Compound  Functional  Remark  Computed max. energy gap near E_F [eV]
CuKCs₂F₆ double perovskite  PBE0-1/3  doubtful  6.325